DFT results

CrW7 (R-3m, no. 166) by r²SCAN => unscreened free-carrier plasma energy ħω_p 6.44 eV, lowest plasmon frequency 10.48 eV, solar absorptance of an opaque sample 38 %, visible light transmittance of a 10 nm film 16 %, hyperbolic bandwidth 0.00 eV, ⟨ε_2^inter⟩ (800–2500 nm) 26
CuZr2As3 (P-4m2, no. 115) by r²SCAN => unscreened free-carrier plasma energy ħω_p 4.04 eV, smallest eigenvalue of the unscreened plasma frequency tensor 2.11 eV, lowest plasmon frequency 18.36 eV, solar absorptance of an opaque sample 47 %, visible light transmittance of a 10 nm film 29 %, hyperbolic bandwidth 0.00 eV
BaAg2Cl6 (Immm) by r2SCAN+rVV10 => unscreened free-carrier plasma energy ħω_p 2.57 eV, smallest eigenvalue of the unscreened plasma frequency tensor 1.68 eV, lowest plasmon frequency 2.42 eV, width of the transparent window on the high-energy side of the plasmon 2.91 eV, solar absorptance of an opaque sample 71 %, visible light transmittance of a 10 nm film 77 %
hcp Y by r²SCAN => unscreened free-carrier plasma energy ħω_p 3.04 eV, smallest eigenvalue of the unscreened plasma frequency tensor 2.73 eV, lowest plasmon frequency 6.67 eV, solar absorptance of an opaque sample 46 %, visible light transmittance of a 10 nm film 25 %, hyperbolic bandwidth 0.00 eV
Y4Ni3Ga (Pmm2) by r²SCAN => unscreened free-carrier plasma energy ħω_p 3.02 eV, smallest eigenvalue of the unscreened plasma frequency tensor 1.68 eV, lowest plasmon frequency 13.35 eV, −Re(ε)/Im(ε) at a wavelength of 633 nm 0.29, solar absorptance of an opaque sample 39 %, visible light transmittance of a 10 nm film 28 %
Sn2Ga2MgBa (P-3m1, no. 164) by r²SCAN => unscreened free-carrier plasma energy ħω_p 4.30 eV, smallest eigenvalue of the unscreened plasma frequency tensor 1.91 eV, lowest plasmon frequency 11.65 eV, −Re(ε)/Im(ε) at a wavelength of 633 nm 0.05, solar absorptance of an opaque sample 36 %, visible light transmittance of a 10 nm film 14 %
Ni2Ti2Zr (P4/mbm, no. 127) by r²SCAN => unscreened free-carrier plasma energy ħω_p 2.83 eV, smallest eigenvalue of the unscreened plasma frequency tensor 2.18 eV, lowest plasmon frequency 15.51 eV, −Re(ε)/Im(ε) at a wavelength of 633 nm 0.18, solar absorptance of an opaque sample 37 %, visible light transmittance of a 10 nm film 21 %
Mo4Nb2Ti5 (P-1, no. 2) by r²SCAN => unscreened free-carrier plasma energy ħω_p 3.91 eV, smallest eigenvalue of the unscreened plasma frequency tensor 3.64 eV, lowest plasmon frequency 10.10 eV, −Re(ε)/Im(ε) at a wavelength of 633 nm 0.18, solar absorptance of an opaque sample 34 %, visible light transmittance of a 10 nm film 19 %
Al8ZrHf3 (R3m, no. 160) by r²SCAN => unscreened free-carrier plasma energy ħω_p 2.06 eV, lowest plasmon frequency 16.93 eV, solar absorptance of an opaque sample 41 %, visible light transmittance of a 10 nm film 14 %, hyperbolic bandwidth 0.00 eV, ⟨ε_2^inter⟩ (800–2500 nm) 38
SnHf3 (I4/mmm, no. 139) by r²SCAN => unscreened free-carrier plasma energy ħω_p 3.86 eV, smallest eigenvalue of the unscreened plasma frequency tensor 3.35 eV, lowest plasmon frequency 16.70 eV, solar absorptance of an opaque sample 43 %, visible light transmittance of a 10 nm film 25 %, hyperbolic bandwidth 0.00 eV
In2LaGe2 (P-3m1, no. 164) by r²SCAN => unscreened free-carrier plasma energy ħω_p 3.62 eV, smallest eigenvalue of the unscreened plasma frequency tensor 1.52 eV, lowest plasmon frequency 13.21 eV, solar absorptance of an opaque sample 45 %, visible light transmittance of a 10 nm film 19 %, hyperbolic bandwidth 0.00 eV
GaZn3Ba4 (Pmm2, no. 25) by r²SCAN => unscreened free-carrier plasma energy ħω_p 2.41 eV, smallest eigenvalue of the unscreened plasma frequency tensor 1.21 eV, lowest plasmon frequency 8.39 eV, −Re(ε)/Im(ε) at a wavelength of 633 nm 0.21, solar absorptance of an opaque sample 46 %, visible light transmittance of a 10 nm film 32 %